{"compound": "Ti₂CAs", "space_group": "#194", "method": "DFT-r2SCAN", "interband ε2 at 3 eV": 17, "interband ε2 at 5 eV": 12}
{"compound": "CuAsO₃", "space_group": "#148", "method": "DFT-r2SCAN", "interband ε2 at 3 eV": 4.1, "interband ε2 at 5 eV": 1.8}
{"compound": "NbPdPt₂", "space_group": "#59", "method": "DFT-r2SCAN", "interband ε2 at 3 eV": 30, "interband ε2 at 5 eV": 9.5}
{"compound": "Y₄CuAg₃", "space_group": "#123", "method": "DFT-r2SCAN", "interband ε2 at 3 eV": 5.6, "interband ε2 at 5 eV": 6.2}
{"compound": "TaRu₃Ga₂", "space_group": "#123", "method": "DFT-r2SCAN", "interband ε2 at 0.5 eV": 21, "interband ε2 at 0.75 eV": 8.8, "interband ε2 at 1 eV": 8.1, "interband ε2 at 1.25 eV": 11, "interband ε2 at 1.5 eV": 11, "interband ε2 at 2 eV": 19}
{"compound": "ErReB₄", "space_group": "#55", "method": "DFT-r2SCAN", "interband ε2 at 3 eV": 13, "interband ε2 at 5 eV": 11}
{"compound": "HfNbRu2", "space_group": "P4/mmm", "method": "DFT-r2SCAN", "interband ε2 at 0.5 eV": 56, "interband ε2 at 0.75 eV": 48, "interband ε2 at 1 eV": 36, "interband ε2 at 1.25 eV": 28, "interband ε2 at 1.5 eV": 21, "interband ε2 at 2 eV": 24}
{"compound": "RbAg₂(CO₃)₂", "space_group": "#2", "method": "DFT-r2SCAN", "interband ε2 at 0.5 eV": 13, "interband ε2 at 0.75 eV": 2.7, "interband ε2 at 1 eV": 0.01, "interband ε2 at 1.25 eV": 0.17, "interband ε2 at 1.5 eV": 0.83, "interband ε2 at 2 eV": 0.88}
{"compound": "Sc₆Si₂Te₃Se", "space_group": "#12", "method": "DFT-r2SCAN", "interband ε2 at 0.5 eV": 8.5, "interband ε2 at 0.75 eV": 4.4, "interband ε2 at 1 eV": 6.2, "interband ε2 at 1.25 eV": 11, "interband ε2 at 1.5 eV": 14, "interband ε2 at 2 eV": 12}
{"compound": "Ag₃SiTe₄", "space_group": "#121", "method": "r2SCAN+rVV10", "interband ε2 at 0.5 eV": 20, "interband ε2 at 0.75 eV": 10, "interband ε2 at 1 eV": 4.6, "interband ε2 at 1.25 eV": 3.0, "interband ε2 at 1.5 eV": 1.2, "interband ε2 at 2 eV": 4.2}
{"compound": "Pd₈AlGe₂", "space_group": "#12", "method": "DFT-r2SCAN", "interband ε2 at 0.5 eV": 79, "interband ε2 at 0.75 eV": 47, "interband ε2 at 1 eV": 29, "interband ε2 at 1.25 eV": 20, "interband ε2 at 1.5 eV": 20, "interband ε2 at 2 eV": 18}
{"compound": "Hf₄PtZn₃", "space_group": "#25", "method": "DFT-r2SCAN", "interband ε2 at 3 eV": 8.5, "interband ε2 at 5 eV": 9.6}
{"compound": "TaMn3Rh4", "space_group": "P4/mmm", "method": "DFT-r2SCAN", "interband ε2 at 0.5 eV": 30, "interband ε2 at 0.75 eV": 30, "interband ε2 at 1 eV": 37, "interband ε2 at 1.25 eV": 42, "interband ε2 at 1.5 eV": 39, "interband ε2 at 2 eV": 26}
{"compound": "Mg₅Au₂", "space_group": "#15", "method": "DFT-r2SCAN", "interband ε2 at 0.5 eV": 132, "interband ε2 at 0.75 eV": 92, "interband ε2 at 1 eV": 64, "interband ε2 at 1.25 eV": 43, "interband ε2 at 1.5 eV": 30, "interband ε2 at 2 eV": 14}
{"compound": "Pt2InTe3", "space_group": "P-3m1", "method": "r2SCAN+rVV10", "interband ε2 at 3 eV": 14, "interband ε2 at 5 eV": 6.5}
{"compound": "Zr₆PdC₄", "space_group": "#63", "method": "DFT-r2SCAN", "interband ε2 at 0.5 eV": 57, "interband ε2 at 0.75 eV": 46, "interband ε2 at 1 eV": 37, "interband ε2 at 1.25 eV": 26, "interband ε2 at 1.5 eV": 18, "interband ε2 at 2 eV": 13}
{"compound": "Pt₆AgAuB₂", "space_group": "#191", "method": "DFT-r2SCAN", "interband ε2 at 3 eV": 10, "interband ε2 at 5 eV": 6.5}
{"compound": "La₂PI₂", "space_group": "#164", "method": "r2SCAN+rVV10", "interband ε2 at 3 eV": 3.5, "interband ε2 at 5 eV": 5.7}
{"compound": "NdRh₃Si₂", "space_group": "#191", "method": "DFT-r2SCAN", "interband ε2 at 3 eV": 11, "interband ε2 at 5 eV": 6.5}
{"compound": "Y2MgAu4Zn3", "space_group": "P-4m2", "method": "DFT-r2SCAN", "interband ε2 at 3 eV": 6.9, "interband ε2 at 5 eV": 7.0}
{"compound": "NbZn3Ga3", "space_group": "R-3m", "method": "DFT-r2SCAN", "interband ε2 at 3 eV": 22, "interband ε2 at 5 eV": 12}
{"compound": "Sr₃Ag₄Au₄", "space_group": "#71", "method": "DFT-r2SCAN", "interband ε2 at 3 eV": 5.6, "interband ε2 at 5 eV": 4.3}
{"compound": "Y6ZnSe3S2", "space_group": "C2/m", "method": "DFT-r2SCAN", "interband ε2 at 3 eV": 4.7, "interband ε2 at 5 eV": 4.7}
{"compound": "Sc₁₁Pt₄Al₉", "space_group": "#65", "method": "DFT-r2SCAN", "interband ε2 at 0.5 eV": 53, "interband ε2 at 0.75 eV": 39, "interband ε2 at 1 eV": 32, "interband ε2 at 1.25 eV": 26, "interband ε2 at 1.5 eV": 24, "interband ε2 at 2 eV": 23}
{"compound": "CrIrGa₂", "space_group": "#225", "method": "DFT-r2SCAN", "interband ε2 at 3 eV": 14, "interband ε2 at 5 eV": 11}
{"compound": "La₂Pt₄InSn", "space_group": "#164", "method": "DFT-r2SCAN", "interband ε2 at 0.5 eV": 81, "interband ε2 at 0.75 eV": 38, "interband ε2 at 1 eV": 28, "interband ε2 at 1.25 eV": 20, "interband ε2 at 1.5 eV": 14, "interband ε2 at 2 eV": 8.9}
{"compound": "Zr₉Al₄O₃", "space_group": "#194", "method": "DFT-r2SCAN", "interband ε2 at 3 eV": 17, "interband ε2 at 5 eV": 9.2}
{"compound": "La6MgZn5", "space_group": "Immm", "method": "DFT-r2SCAN", "interband ε2 at 3 eV": 8.3, "interband ε2 at 5 eV": 6.0}
{"compound": "SrNiRuGa2", "space_group": "I-4m2", "method": "DFT-r2SCAN", "interband ε2 at 0.5 eV": 31, "interband ε2 at 0.75 eV": 36, "interband ε2 at 1 eV": 48, "interband ε2 at 1.25 eV": 36, "interband ε2 at 1.5 eV": 28, "interband ε2 at 2 eV": 15}
{"compound": "WAl₂", "space_group": "#63", "method": "DFT-r2SCAN", "interband ε2 at 3 eV": 18, "interband ε2 at 5 eV": 14}
{"compound": "La3Au4Zn4", "space_group": "Immm", "method": "DFT-r2SCAN", "interband ε2 at 0.5 eV": 109, "interband ε2 at 0.75 eV": 60, "interband ε2 at 1 eV": 37, "interband ε2 at 1.25 eV": 27, "interband ε2 at 1.5 eV": 24, "interband ε2 at 2 eV": 17}
{"compound": "VWMn2", "space_group": "P4/mmm", "method": "DFT-r2SCAN", "interband ε2 at 0.5 eV": 39, "interband ε2 at 0.75 eV": 31, "interband ε2 at 1 eV": 36, "interband ε2 at 1.25 eV": 31, "interband ε2 at 1.5 eV": 25, "interband ε2 at 2 eV": 19}